Computed values

## RuIrSb5Te in C2/m, monoclinic
r2SCAN meta-GGA results
theoretical density: 8.42 g/cm³
formation energy ΔEcp relative to the most competing phases: 12 meV atom⁻¹
cohesive energy Ec: 3.90 eV/atom

## SbBO3 in R-3c, rhombohedral
r2SCAN meta-GGA results
theoretical density: 4.88 g/cm³
formation energy ΔEcp relative to the most competing phases: 179 meV atom⁻¹
cohesive energy Ec: 5.27 eV/atom

## Rb3Au3Zn4 in P-3m1, trigonal
r2SCAN meta-GGA results
theoretical density: 6.12 g/cm³
formation energy ΔEcp relative to the most competing phases: 19 meV atom⁻¹
cohesive energy Ec: 2.06 eV/atom
N(EF): 0.25 per eV per atom

## Ta2VB3O12 in I41/amd
r2SCAN meta-GGA results
theoretical density: 6.85 g/cm³
formation energy ΔEcp relative to the most competing phases: 72 meV atom⁻¹
cohesive energy Ec: 6.79 eV/atom

## schafarzikite-type ZnSb2O4
r2SCAN+rVV10 results
theoretical density: 5.82 g/cm³
formation energy ΔEcp relative to the most competing phases: -10 meV atom⁻¹
cohesive energy Ec: 4.19 eV/atom

## Cu2AlO3 in Pmmn, orthorhombic
r2SCAN+U+rVV10 results
theoretical density: 5.23 g/cm³
formation energy ΔEcp relative to the most competing phases: 237 meV atom⁻¹

## Ti3V2O9 in C2/c
r2SCAN+U results
theoretical density: 4.45 g/cm³
formation energy ΔEcp relative to the most competing phases: 14 meV atom⁻¹
experimental value: density 4.48 g/cm³ (schreyerite, calculated from X-ray cell)

## ZnGa2GeN4 in I-42m, tetragonal
r2SCAN meta-GGA results
theoretical density: 6.07 g/cm³
formation energy ΔEcp relative to the most competing phases: 6 meV atom⁻¹
cohesive energy Ec: 4.23 eV/atom

## Ti4NbC3N2 in C2/m
r2SCAN meta-GGA results
theoretical density: 5.72 g/cm³
formation energy ΔEcp relative to the most competing phases: 26 meV atom⁻¹
cohesive energy Ec: 7.06 eV/atom
N(EF): 0.33 per eV per atom

## CaNd2B15H2 in I4/mmm
r2SCAN meta-GGA results
theoretical density: 4.09 g/cm³
formation energy ΔEcp relative to the most competing phases: 23 meV atom⁻¹
N(EF): 0.08 per eV per atom

## Ga4TiO8 in C2/m
r2SCAN meta-GGA results
theoretical density: 5.21 g/cm³
formation energy ΔEcp relative to the most competing phases: 5 meV atom⁻¹
cohesive energy Ec: 5.35 eV/atom

## TiTa2W in Fm-3m
r2SCAN meta-GGA results
theoretical density: 14.41 g/cm³
cohesive energy Ec: 7.16 eV/atom
N(EF): 1.098 per eV per atom

## V5NiSi2 in P-4m2, tetragonal
r2SCAN meta-GGA results
theoretical density: 6.18 g/cm³
cohesive energy Ec: 5.14 eV/atom
N(EF): 0.806 per eV per atom

## In2SnTa2O6 in Cmcm, orthorhombic
r2SCAN+rVV10 results
theoretical density: 7.47 g/cm³
formation energy ΔEcp relative to the most competing phases: 100 meV atom⁻¹
cohesive energy Ec: 6.07 eV/atom
N(EF): 0.10 per eV per atom

## TbScSe2 in Fd-3m, cubic
r2SCAN meta-GGA results
theoretical density: 6.79 g/cm³
formation energy ΔEcp relative to the most competing phases: 26 meV atom⁻¹
N(EF): 0.57 per eV per atom

## NiGe in Cmcm
r2SCAN meta-GGA results
theoretical density: 8.39 g/cm³
formation energy ΔEcp relative to the most competing phases: 180 meV atom⁻¹
cohesive energy Ec: 4.35 eV/atom
N(EF): 0.43 per eV per atom

## KMg2BiSe in P2/m, monoclinic
r2SCAN+rVV10 results
theoretical density: 4.11 g/cm³
formation energy ΔEcp relative to the most competing phases: 44 meV atom⁻¹
cohesive energy Ec: 2.88 eV/atom

## Mg3IrPt2Bi3 in P3m1, trigonal
r2SCAN+rVV10 results
theoretical density: 10.73 g/cm³
formation energy ΔEcp relative to the most competing phases: 31 meV atom⁻¹
cohesive energy Ec: 4.10 eV/atom
N(EF): 0.38 per eV per atom

## Rb4Sr3Bi(CO3)4SF3 in Pmm2
rev-vdW-DF2 results
theoretical density: 3.90 g/cm³
formation energy ΔEcp relative to the most competing phases: 27 meV atom⁻¹

## delafossite YCuO2 in R-3m, rhombohedral
r2SCAN meta-GGA results
theoretical density: 5.00 g/cm³
formation energy ΔEcp relative to the most competing phases: 21 meV atom⁻¹
cohesive energy Ec: 6.02 eV/atom

## LaZnAl3 in I4mm
r2SCAN meta-GGA results
theoretical density: 4.66 g/cm³
formation energy ΔEcp relative to the most competing phases: -16 meV atom⁻¹
cohesive energy Ec: 3.71 eV/atom
N(EF): 0.27 per eV per atom

## ScInS2 in R-3m, rhombohedral
r2SCAN+rVV10 results
theoretical density: 4.17 g/cm³
formation energy ΔEcp relative to the most competing phases: 47 meV atom⁻¹
cohesive energy Ec: 4.77 eV/atom

## ordered GeTe0.8Se0.2 in R3m, rhombohedral
r2SCAN+rVV10 results
theoretical density: 6.01 g/cm³
formation energy ΔEcp relative to the most competing phases: 40 meV atom⁻¹
cohesive energy Ec: 3.35 eV/atom

## B2O3 in Imm2, orthorhombic
r2SCAN meta-GGA results
theoretical density: 3.14 g/cm³
formation energy ΔEcp relative to the most competing phases: 60 meV atom⁻¹
cohesive energy Ec: 6.66 eV/atom
experimental value: B2O3 (amorphous): density 1.844 g/cm³ (291 to 298 K); B2O3 (phase not stated): cohesive energy 6.467 eV per atom (heats of formation)